DFT results

DFT (PBEsol) run on Ni5Pd3B4 in Cm finished: calculated E_gap = 0.00 eV